Calculated properties

1. the reaction CH2CH2CH2C* → CHCH2CH2C* + H* on Ru(0001): RPBE//rev-vdW-DF2 (remark: not checked against measurements) surface reaction energy ΔE, each adsorbate in its own cell -0.16 eV
2. CuAu-ordered GaAlAs2, Ti_Al, an ordered alloy: r²SCAN with HSE06 band edges (remark: such peaks were too low in GaN; this method missed its lab check on levels) Eem (radiative e⁻ capture, initial charge +1) 0.97 eV
3. the Si-rich antiphase boundary on (1 1 1) with displacement vector 1/2[1 0 0] in fluorite NiSi2: LAK + Landauer transport (remark: the same calculation in r2SCAN missed its lab check on pure metals' clean boundaries) specific resistance 1.09 fΩ m², average probability of electron reflection 37.4 %, conductance per area from the Landauer formula 0.3448 ×10¹⁵ S/m²
4. freestanding ZrO2 membrane with (001) faces and 6 cation layers, derived from the polar oIII polymorph (Pca2_1), polar axis c, with 1 × (O replaced by 2 Cl) on each face per 27 Å² cell, faces named by its polarization as cut: r²SCAN+rVV10 (remark: not checked against measurements; the film left that phase as it relaxed, and what it became depends on the search) cation interlayer distance d_1,2, counted from the positive polar face 2.361 Å, cation interlayer distance d_2,3, counted from the positive polar face 2.710 Å, cation interlayer distance d_3,4, counted from the positive polar face 2.360 Å, cation interlayer distance d_4,5, counted from the positive polar face 2.710 Å, cation interlayer distance d_5,6, counted from the positive polar face 2.361 Å
5. reaction Ir(CH3CH(CH2)CH3)F5* → Ir(CH3C(CH2)CH3)F5* + H* on Al/Ir-terminated IrAl(110): harmonic transition-state theory on rev-vdW-DF2 (remark: this method missed its lab check on barriers) log10 of the backward rate constant in site⁻¹ s⁻¹ at 300 °C and unit coverages 5.8
6. dissociative electron capture by gaseous MoCl4(OH) to form the MoCl4⁻ anion and neutral OH: ωB97M-V//ωB97X-D3(BJ) (remark: not checked against measurements) 0 K thermochemical threshold energy -0.53 eV
7. elementary step SiBrCl2* + * → SiCl2* + Br* on TaSi2(10-12) with Si termination: RPBE//rev-vdW-DF2 (remark: not checked against measurements) surface reaction energy ΔE, each adsorbate in its own cell -0.32 eV
8. amorphous indium-zinc oxide (1:2 In:Zn), O atom (bonded to 1 In and 3 Zn; 3.28 Å from the defect) at an O vacancy (charge +2; the missing O was bonded to 2 In and 2 Zn; nearest metals In at 2.2 Å, Zn at 2.3 Å, Zn at 2.4 Å, In at 2.6 Å and Zn at 3.4 Å): r²SCAN (remark: such values missed their lab check; a learned potential made the glass; includes a lasting rearrangement of the glass) nuclear quadrupole coupling constant C_Q of ¹⁷O -2.17 MHz, electric-field-gradient (EFG) asymmetry η 0.44
9. low quartz (SiO2), P_Si-N_O, charge +1, spin 1/2, about C1 symmetry, nucleus: Si with 3 O at 1.60 Å and 1 N at 1.75 Å, 1.75 Å from the atom with the most spin: HSE06 net spin within the atom's Voronoi cell -0.001 electrons, spin-up minus spin-down s occupation in the atom's PAW sphere -0.004 electrons, net p-electron spin within the atom's projector augmented-wave sphere -0.008 electrons, atomic d spin population ρd (PAW sphere) 0.003 electrons
10. tetragonal (P4mm) BaTiO3(001) sandwiched between RuO2-terminated SrRuO3(001) electrodes under short-circuit conditions, 17 cation planes thick, ending in BaO, cubic perovskite SrRuO3 strained to fit the film, abrupt single-domain model, with La in place of all the outermost cations at its top interface, polarized away from the top interface, reached by spontaneous reversal from the opposite polarity: PBEsol with a finer k-mesh on r²SCAN+rVV10 geometries (remark: the same calculation in HSE06 missed its lab check; sensitive to spin; a band edge is near the Fermi level in r2SCAN+rVV10, so carriers may spill into the film) Schottky barrier for electrons ΦBn (P away from the contact) 0.21 eV, electron barrier height for polarization directed toward the interface -0.01 eV, Schottky barrier for holes ΦBp (P away from the contact) 1.61 eV, hole barrier height for polarization directed toward the interface 1.83 eV
11. gaseous [AlCl2(OMe)]2: PBE0-D3(BJ) μ 0.00 D, highest occupied molecular orbital eigenvalue, ε_HOMO -9.00 eV, calculated E_gap (HOMO-LUMO) 8.25 eV, zero-point vibrational energy 248.1 kJ/mol, absolute entropy at 298 K (standard state) 514 J/(mol K), harmonic wavenumber of the most intense infrared absorption 670 cm⁻¹
12. Cs + Pt system (two neutral atoms in free space), lowest electronic state found, relative to the separate atoms: scalar-relativistic PBE0 (remark: not checked against measurements) pair potential V(r) at r = 0.4 Å 8991.8 eV, pair potential V(r) at r = 0.45 Å 6279.1 eV, pair potential V(r) at r = 0.5 Å 4541.3 eV, pair potential V(r) at r = 0.6 Å 2533.1 eV, pair potential V(r) at r = 0.7 Å 1463.5 eV, pair potential V(r) at r = 0.8 Å 880.2 eV
13. β-ZrF4 (-111) surface, reaction Zr(PMe3)2* + 4 F* → Zr vacancy + ZrF4(PMe3)2(g) at a top Zr atom (originally bonded to 6 F), 1.80 nm² cell: HSE06-D3(BJ)//r²SCAN+rVV10 (remark: not checked against measurements; a state may be metastable) etch product desorption energy 2.71 eV
14. GaAl7N8 (Cm), H on N's site, an ordered alloy, on the 4b site with 3 Al + 1 Ga neighbours at a mean 1.90 Å: HSE06 distance between H and its nearest neighbor Ga in the +2 charge state 2.04 Å, H dopant offset from the lattice site at q = +2 0.11 Å, distance between H and its nearest neighbor Al in the 0 charge state 1.67 Å, H dopant offset from the lattice site at q = 0 1.13 Å, distance between H and its nearest neighbor Al in the -1 charge state 1.72 Å, H dopant offset from the lattice site at q = -1 1.19 Å
15. amorphous InGaZnO4 surface with an OH density of 6.9 nm⁻², reaction O-H* + O-AlMe(OiPr)* → (O)2Al(OiPr)* + CH4 (later ligand exchange; following O-H* + AlMe2(OiPr) → O-AlMe(OiPr)* + CH4; the grafted Al is bonded to two O of the surface), 1.16 nm² cell: transition-state theory on RPBE//r²SCAN+rVV10 (remark: r2SCAN+rVV10 missed its lab check on barriers; one patch of a glass that a learned potential made) common logarithm of the reaction rate constant over the barrier (s⁻¹) at T = 100 °C -14.1, common logarithm of the reaction rate constant over the barrier (s⁻¹) at T = 200 °C -8.5, common logarithm of the reaction rate constant over the barrier (s⁻¹) at T = 300 °C -4.8, common logarithm of the reaction rate constant over the barrier (s⁻¹) at T = 400 °C -2.3
16. NH3-assisted hydrolysis of the Si–O bond in the SiO2 cluster model Si(OSiH3)2F-OSiH3 in aqueous solution, 3 further explicit waters, etchant at 1 mol/L, associative path: ωB97M-V/SMD//B3LYP-D4 (remark: this method missed its lab check; the change with temperature is unreliable) largest free energy barrier at 80 °C measured from the reactants or any preceding minimum 67.0 kJ/mol, log10 of the Eyring rate constant per bond (s⁻¹) at 80 °C and 1 M etchant 3.0
17. ZnO (P63mc) with H on 6.25% of the O sites (2.6×10²¹ cm⁻³), periodic array of neutral dopants, at the undoped r2SCAN lattice, site symmetry 3m, no spin-orbit coupling: TASK on r²SCAN geometries (remark: not checked against measurements; another form is close in energy, and other methods may prefer it) valence band edge shift due to doping (lowest split component) -0.576 eV, SW of the lowest VBM sublevel 7 %, energy shift upon doping of the second-lowest component of the split valence band maximum -0.044 eV, spectral weight of the second-lowest VBM-derived level 77 %
18. C_S in free-standing monolayer GaS: r²SCAN+rVV10 (remark: a lower bound, as the guest's own compounds aren't counted; not checked against measurements) neutral formation energy, Ga-rich, with C from graphite 2.99 eV, neutral formation energy, S-rich, with C from graphite 4.45 eV
19. a-InGaZnO (In:Ga:Zn = 3:1:2), Zn atom (bonded to 4 O; 3.46 Å from the defect) at an O vacancy holding one H (charge +1; as H on metal; the missing O was bonded to 2 In and 2 Zn; nearest metals Zn at 1.9 Å, In at 2.1 Å, In at 2.9 Å, Zn at 3.1 Å and Ga at 3.1 Å): HSE06 on r²SCAN geometries (remark: such values missed their lab check; a learned potential made the glass) QCC C_Q for Zn-67 -11.1 MHz
20. gaseous B(OiPr)3, name: triisopropoxyborane: PBE0-D3(BJ)//ωB97X-D3(BJ) (remark: not checked against measurements) vertical ionization energy 9.49 eV, adiabatic IE with rearrangement upon ionization 8.60 eV
21. intermediate of the gas-phase reaction HfCl4 + SiH3OSiOSiH3 → Hf(SiCl(OSiH3)2)Cl3, singlet, with both the old and the new bonds; second reactant: a molecular model of a twofold Si, which is a silylene; surface modeled: silica: PBE0-D3(BJ)//ωB97X-D3(BJ) (remark: not checked against measurements) ΔH_298 with respect to the isolated reactants -97.4 kJ/mol
22. reaction AlH(acac)* → Al(acac)* + H* on Al/Co-terminated CoAl(110), acac: acetylacetonate: RPBE//rev-vdW-DF2 transition-state energy relative to the adsorbed reactant 0.05 eV
23. monoclinic HfO2, V_O-La_Hf, charge 0, spin 1/2, on the O site with 3 Hf at a mean 2.08 Å, about C1 symmetry, nucleus: Hf with 6 O at 2.01 to 2.24 Å, 3.57 Å from the atom with the most spin: PBEsol on HSE06 geometries (remark: hardly checked against measurements for such a metal; the orbital term is left out, and may be large; the isotropic part lacks core polarization) ¹⁷⁷Hf isotropic hyperfine parameter a_iso 115 MHz, axial hyperfine constant b of hafnium-177 with A∥ = a + 2b 13.1 MHz
24. [CaF(H2O)7]⁺(aq) = [CaF(OH)(H2O)6](aq) + H⁺(aq): r²SCAN-D4/SMD//B3LYP-D4 with no outer waters and a literature proton hydration energy (remark: the same calculation in ωB97M-V/SMD missed its lab check; the method's mean absolute error on like measurements is 4.0 log units) pK_a at 25 °C 16.2
25. the gas-phase ion-pair formation e⁻ + GaMe(AsH3) → Ga(AsH3)⁺ + CH3⁻ + e⁻: B2GP-PLYP-D3(BJ)//ωB97X-D3(BJ) (remark: not checked against measurements) 0 K thermochemical threshold energy 7.96 eV
26. Si–Si scission in SiH2(SiH3)-SiH3 (Si cluster model) by HO2⁻ in water without O–O scission, 3 further explicit waters, etchant at 1 mol/L, associative path: LC-ωPBE-D3(BJ)/SMD//B3LYP-D4 (remark: this method missed its lab check; in ωB97M-V/SMD it lies below a neighboring minimum, so is no barrier from that side) ΔG(TS3, H transfer) vs. separated reactants at 25 °C 69.4 kJ/mol
27. bare β-Si3N4(0001), C atom (in C2H3O; bonded to O and C, and to N of the surface) of reacted acetic acid (split into C2H3O (on N and Si) and OH (on Si)), coverage 0.67 per nm²: HSE06 ΔSCF on r²SCAN+rVV10 geometries (remark: not checked against measurements; the surface is metastable, as it has a lower form; other products may be lower; less sure, as electrons probably drifted into a level that the hole pulls down) ΔEB(C 1s) relative to C coordinated by 2 O and one C in AcOH gas -1.03 eV
28. initially bare AlN(10-10) after substitution of 4.3 N per nm², each by 3 Cl, 0.93 nm² cell: r²SCAN+rVV10 (remark: a rebuilt layer, which a real surface needn't reach) valence band maximum of the slab's upper half relative to vacuum -7.34 eV, vacuum-referenced CBM projected on the upper half of the slab -3.22 eV
29. non-crystalline Ga2O3, Ga atom (with a share of the trapped electrons; neighbours O at 1.90, 1.93, 2.08 and 2.19 Å; nearest metal Ga at 2.42 Å; 1.79 Å from the defect) at an O vacancy (charge 0; the missing O was bonded to 3 Ga; nearest metals Ga at 1.3 Å, Ga at 1.8 Å, Ga at 1.9 Å, Ga at 3.2 Å and Ga at 3.4 Å): LAK ΔSCF on r²SCAN geometries (remark: not checked against measurements; a learned potential made the glass; includes a lasting rearrangement of the glass) gallium 2p core-level binding energy minus its mean value in the film without defects -0.18 eV
30. N-doped amorphous Ga-Zn-O (one N_O, Ga:Zn = 1:5), mean over sites, Fermi level at the conduction band minimum, against ½N2 and ½O2: r²SCAN (remark: a learned potential made the glass; not checked against measurements, and a related check on crystals missed; a single hole may be bound too weakly) ΔEf (charge 0) 4.42 eV
31. the aqueous cleavage of the Si-O bond of SiH(SiH3)2-OH (a cluster model of silicon) by HF, 3 further explicit waters, etchant at 1 mol/L, associative path: ωB97M-V/SMD//B3LYP-D4 (remark: this method missed its lab check) Gibbs free energy of the reactant complex relative to the separated reactants at 25 °C 22.3 kJ/mol, ΔGIM relative to the sum of the isolated reactants (adduct intermediate, T = 25 °C) 59.3 kJ/mol, Gibbs free energy of the product complex relative to the separated reactants at 25 °C 5.9 kJ/mol
32. amorphous indium-zinc oxide (1:1 In:Zn), O atom (bonded to 2 In and 1 Zn; 3.06 Å from the defect) at interstitial H (charge +1; as a hydroxyl; nearest metals In at 2.5 Å, In at 2.6 Å, In at 2.9 Å, In at 3.2 Å and Zn at 3.2 Å): LAK on r²SCAN geometries (remark: such values missed their lab check; a learned potential made the glass; includes a lasting rearrangement of the glass) nuclear quadrupole coupling constant C_Q of ¹⁷O -2.49 MHz